Within r2SCAN+rVV10, rhombohedral SrTlBr3 in No. 161 is found to have a ΔE_f of -1.97 eV/atom.